DFT results

* GaB5P6 in P3m1: SevenNet-l3i5 (machine-learned potential) softest optical mode frequency at q = 0 (negative if unstable) 62.15 cm⁻¹
* orthorhombic KNbS₃ in Amm2, No. 38: DFT-PBEsol softest optical mode frequency at q = 0 (negative if unstable) 79.52 cm⁻¹
* NiTlTe in C2/m: PET-OMat-S (machine-learned potential) softest optical mode frequency at q = 0 (negative if unstable) 47.15 cm⁻¹
* hexagonal Au₅Li in P6̄2m, No. 189: DFT-PBEsol softest optical mode frequency at q = 0 (negative if unstable) 50.86 cm⁻¹
* LaPdGa2 in Cmcm: PET-MAD-S 1.6 (machine-learned potential) softest optical mode frequency at q = 0 (negative if unstable) 12.75 cm⁻¹
* trigonal Mg₄STe₃ in P3m1, No. 156: GAM softest optical mode frequency at q = 0 (negative if unstable) 34.15 cm⁻¹
* Li2BeSi in F-43m: DFT-PBEsol softest optical mode frequency at q = 0 (negative if unstable) 342.4 cm⁻¹
* orthorhombic Nb₆MoPd in Cmmm, No. 65: MACE-MPA-0 (machine-learned potential) softest optical mode frequency at q = 0 (negative if unstable) 99.17 cm⁻¹